Calculated properties

BF3 adsorbed on bare TiN(111), ending in Ti, coverage 1.08 per nm², intact | rev-vdW-DF2 | shortest B_ads–Ti_surf bond distance 2.43 Å